DFT results

NaCl-type plutonium monotelluride
functional: r2SCAN+rVV10
reflectance dip wavelength: 510 nm
minimum reflectance of the dip: 20 %

trigonal MnBa₃Sb₂O₆ (#164)
functional: HSE
computed bandgap: 0.00 eV

rhombohedral Mn₄ZnO₈ (#166)
functional: r2SCAN+U
Néel point: 113 K
mean-field critical temperature: 207 K
asymptotic Curie temperature: -33 K
width of the magnon spectrum: 58 meV
fastest spin-wave speed: 3.4 km/s
lowest magnon velocity: 1.0 km/s

YbCrSb3 (Pbcm)
functional: r²SCAN
net magnetic moment μ: 0.00 Bohr magnetons per atom

orthorhombic Pd₂Fe (#71)
functional: r²SCAN
magnetisation μ_0M: 1.06 T
degree of spin polarisation at the Fermi energy: -48 %

CaInBi (Cmcm)
functional: HSE
computed bandgap: 0.00 eV

monoclinic KSbC₂O₆ (#15)
functional: r²SCAN
energy separation between the two highest valence bands: 0.00 eV

monoclinic GaHf₂Si (#11)
functional: r²SCAN
average imaginary part of the interband relative permittivity (800–2500 nm): 20

C7H10NO5P (P-1)
functional: r2SCAN+rVV10
effective electron mass at 10° to the a direction: 2.2 m_0
m_e* at 12° from b: 3.3 m_0
effective mass of electrons at an angle of 2° to the normal of the ab plane: 9.5 m_0

monoclinic ScYO₂S (#11)
functional: r²SCAN
4d orbital population per Y atom (occupied states): 1.4
centroid of the occupied Y 4d PDOS (E_VBM = 0): -2.99 eV
3d orbital population per Sc atom (occupied states): 1.3
centroid of the occupied Sc 3d PDOS (E_VBM = 0): -3.10 eV
2p orbital population per O atom (occupied states): 4.9
centroid of the occupied O 2p PDOS (E_VBM = 0): -3.00 eV

C9H7N5 (P-1)
functional: r2SCAN+rVV10
energy separation between the two highest valence bands: 0.00 eV

hexagonal Ga₃FeSr₂ (#194)
functional: r²SCAN
Re ε_r at 633 nm wavelength: -7.0
imaginary part of the dielectric function at 633 nm: 15